DFT results

RPBE//r2SCAN+rVV10 predicts that the etch step (*N)2(*NH)SiCl + HF(g) + NH3(g) → (*N)2SiClF + *NH2 + NH3(g) (HF breaking the Si-N back bond (to *NH), with NH3 as the proton's relay) on β-Si3N4(0001) with 6.0 Cl and 6.0 NH per nm² (1.50 nm² cell) (remark: not checked against measurements; other bonds change too; the path runs on past a lower adduct) has a ΔE (separated reactants → separated products) of 1.77 eV, an energy change on forming the adsorbed products from the separated reactants of 1.90 eV and a desorption energy of the gas-phase product of -0.13 eV.
PBE0-D3(BJ) on r2SCAN+rVV10 geometries gives the reaction Si-O + H2 → Si-H + H-O of one molecule with one Si-O bond in amorphous SiO2 (densified) (one bond selected for low E_product, r = 1.65 Å, θ(Si–O–Si) = 124°, nearest neighbors of attacked Si: 4 O, of leaving O: 2 Si) (remark: the same calculation in r2SCAN+rVV10 missed its lab check on reaction energies; the glass is a bond-switching model) a ΔE_rxn (vs. free molecule + empty glass, negative = favourable) of 0.24 eV.
RPBE//rev-vdW-DF2 predicts that the reaction HfCpCl2* → HfCpCl* + Cl* on Si-terminated HfSi(210) (axes b < c < a) (remark: this method puts whole depositions too far uphill) has an energy of reaction with all species adsorbed separately of 0.38 eV.
r2SCAN+rVV10//rev-vdW-DF2 gives CH3CH2OH* dissociation to CH3CHOH* and H* on the Mo(110) surface at a Cp precoverage of 2.3 nm⁻² (slab cell with a surface area of 1.75 nm²) (remark: not checked against measurements) an energy of reaction with all species adsorbed separately of -0.55 eV.
RPBE//r2SCAN+rVV10 gives the etch step *Ru + *I → RuI(g) (the Ru is an adatom, and takes I from the terrace) on Ru(0001) with 1.0 I/nm² on the terrace (1.01 nm² slab cell) (remark: not checked against measurements; its electronic state is in doubt; the open-shell product is less sure) a reaction energy with the separated products as the final state of 4.72 eV and a product desorption energy of 4.41 eV.
RPBE//rev-vdW-DF2 gives C2H6(ads) → C2H5(ads) + H(ads) on the Rh(100) surface (remark: not checked against measurements) an energy of reaction with all species adsorbed separately of 0.29 eV.
r2SCAN+rVV10//rev-vdW-DF2 gives the reaction AlH3(N(CH3)3)* → AlH2(N(CH3)3)* + H* on Al/Cu-terminated θ-CuAl2(101) (remark: this method puts whole depositions too far uphill; a bond is so stretched that an adsorbate may be little more than its pieces) an energy of reaction with all species adsorbed separately of -0.42 eV.
r2SCAN+rVV10//rev-vdW-DF2 gives Al(CH3)2* + CuI* → Al(CH3)2I* + Cu* over Al/Cu-terminated η2-CuAl(001), axes labelled so that b < c < a (remark: this method puts whole depositions too far uphill) an energy of reaction with all species adsorbed separately of 0.40 eV.
RPBE//r2SCAN+rVV10 predicts that the etch step (*N)2(*NH)GaF → the surface without it + GaF(g) (GaF leaving; once the site has reacted with 1 HF) on bare GaN(10-10) (0.99 nm² cell) (remark: not checked against measurements; it's only for a move to another site) has a reaction energy to the adsorbed final state, before desorption of 2.84 eV.
rev-vdW-DF2//r2SCAN+rVV10 gives the etch step *SnF + *O + HF(g) + H2O(g) → *SnF-F + *O-H + H2O(g), where F is shared with Sn and Sn (HF splitting its H-F bond over SnF and O, with H2O as the proton's relay) on fluorinated rutile SnO2(110), with 4.7 terminal F and 4.7 bridging F per nm² (1.29 nm² cell) (remark: not checked against measurements; other bonds change too; sensitive to the slab's thickness) a most favorable ΔE_r among the sites examined, with reactants and products both at infinite separation of 1.18 eV.
r2SCAN+rVV10//rev-vdW-DF2 gives the reaction Al(acac)Cl2* → Al(acac)Cl* + Cl* on Al-terminated Ni2Al3(10-11) (acac: acetylacetonate) (remark: this method puts whole depositions too far uphill) an energy of reaction with all species adsorbed separately of -0.18 eV.
RPBE//rev-vdW-DF2 predicts that bond scission in Ta(CH3O)(NH2)* to give Ta(NH2)* and CH3O* on the N-terminated ε-TaN(10-11) slab (remark: this method puts whole depositions too far uphill) has an energy of reaction with all species adsorbed separately of 0.60 eV.